Computed values

With r2SCAN+rVV10, we obtain for C4H8Br4STe (space group P-1) an E_form of -0.2 eV atom⁻¹.

Calculations on ErNi4Au intermetallic (space group F-43m) with r²SCAN yield an average net Bader charge per Er atom of 1.61 e, an average net Bader charge per Ni atom of -0.23 e and an average net Bader charge per Au atom of -0.70 e.

With r²SCAN, we obtain for the yttrium cobalt silicide Y5Co4Si10 (space group P4/mbm) an yttrium 4d density of states at the Fermi energy per eV per yttrium atom of 0.47, a cobalt 3d density of states at the Fermi energy per eV per cobalt atom of 0.69 and a silicon 3p density of states at the Fermi energy per eV per silicon atom of 0.22.

Calculations on the yttrium nickel germanide YNi2Ge2 (space group I4/mmm) with r²SCAN yield a product of resistivity and electron mean free path along the least favourable axis of 12.4 ×10⁻¹⁶ Ω m².

With r²SCAN, we obtain for ordered CaMg0.5Zn0.5 (space group Cmcm) a spectral extent of optical hyperbolicity of 0.00 eV and a mean imaginary part of the interband dielectric function from 800 to 2500 nm of 30.

Calculations on SrMgAuGa2 intermetallic (space group Imm2) with r²SCAN yield a N(EF) including spin-orbit coupling of 0.40 per eV per atom.

With r²SCAN, we obtain for La8PdIn2 (space group Immm) an ε2 at 3 eV excluding the intraband (Drude) term of 10 and an ε2 at 5 eV excluding the intraband (Drude) term of 5.3.

Calculations on the scandium protactinium vanadium oxide ScPaV2O8 (space group I-4) with r²SCAN yield an electron occupation of the 3d subshell per vanadium atom of 3.0, an occupied V 3d band center relative to the valence band maximum of -4.45 eV, an electron occupation of the 2p subshell per oxygen atom of 4.8 and an occupied O 2p band center relative to the valence band maximum of -4.82 eV.

With r²SCAN, we obtain for the lanthanum copper antimonide La4Cu5Sb8 (space group P4mm) a dNN(Cu–Sb) of 2.50 Å, a dNN(Sb–Sb) of 3.13 Å and a dNN(La–Sb) of 3.28 Å.

Calculations on Al4SiC4 (space group P63mc) with r2SCAN shifted to the HSE06 gap yield a calculated onset–gap separation (E_onset − E_gap) of 1.74 eV, a direct absorption edge (α = 10 μm⁻¹) of 4.30 eV, a coefficient of direct absorption for 589 nm light of 0.00 per μm and an ideal solar conversion efficiency of a 0.5 micron thick PV cell without phonon-assisted absorption of 2.3 %.

Calculations on the 121Sb Mössbauer spectrum of europium zinc antimonide EuZnSb2 (space group P4/nmm) with r2SCAN+rVV10 yield an average isomer shift relative to InSb of -0.24 mm/s.

With r2SCAN+U, we obtain for the lithium chromium tantalum oxide Li4CrTaO6 (space group C2) a magnetic moment per atom of 0.0 Bohr magnetons per atom.

With r²SCAN, we obtain for Ba3Cu2Ga3 intermetallic (space group C2/m) a single-crystal elastic constant C44 of 14.4 GPa, a single-crystal elastic constant C55 of 7.1 GPa, a single-crystal elastic constant C66 of 24.5 GPa, a single-crystal elastic constant C15 of -0.2 GPa, a single-crystal elastic constant C25 of -0.6 GPa and a single-crystal elastic constant C35 of -0.5 GPa.

With r2SCAN+rVV10, we obtain for C11H13N3O3 (space group P-1) an E(VB) − E(VB−1) of 0.01 eV.

With r2SCAN + SOC, we obtain for TaV2Sb (space group Ama2) a magnetic anisotropy constant K of 0.044 MJ/m³ and an E_MCA of 0.018 meV per magnetic atom.

Calculations on RhPdPtSn intermetallic (space group Pmmm) with r²SCAN yield a density of electronic states at εF of 0.96 per eV per atom.

Calculations on InGe2SbTe5 (space group P3m1) with r2SCAN+rVV10 yield a density of electronic states at εF of 0.33 per eV per atom.

Calculations on Ag7ZnAl4 (space group C2/m) with r²SCAN yield a product of resistivity and electron mean free path along the least favourable axis of 13.9 ×10⁻¹⁶ Ω m².

Calculations on the potassium zirconium sulfide K3ZrS3 (space group C2/m) with r2SCAN+rVV10 yield an electron effective mass along an axis tilted 6 degrees from [10−1] of 0.62 m₀, an effective electron mass in the b direction of 0.96 m₀ and a conduction-band effective mass along the [101] axis of 1.3 m₀.

With r2SCAN+rVV10, we obtain for Sn2Zn2Sb3As (space group C2) a rigidity modulus of 28.8 GPa, an elastic modulus (E) of 73.2 GPa, a Poisson's ratio of 0.27, a ρ_calc of 5.70 g/cc, a bulk modulus of 53.2 GPa and a universal elastic anisotropy index of 0.55.

Calculations on Sc5RuIn2 intermetallic (space group Pbam) with r²SCAN yield a dNN(Sc–Ru) of 2.65 Å and a dNN(Sc–In) of 2.95 Å.

Calculations on Mg3CdCl8 (space group R-3m) with r2SCAN+rVV10 shifted to the HSE06 gap yield a RI at 589 nm (polarization ⊥ c) of 1.77 and a nc(589 nm) of 1.74.

Calculations on Ba2Pd4GeBi3 (space group P-4m2) with r2SCAN+rVV10 yield a plasma energy ħω_p of 4.21 eV, a vF,rms of 5.65 ×10⁵ m/s, a resistivity–mean free path product (ρλ) of 16.4 ×10⁻¹⁶ Ω m², a lowest plasma frequency ωp of 2.31 eV, a largest principal plasma frequency of 4.89 eV and a ρ × λ (best axis) of 12.4 ×10⁻¹⁶ Ω m².

Calculations on VFeNiRh (space group Pmmm) with r²SCAN yield a magnetic moment per atom of 0.4 Bohr magnetons per atom.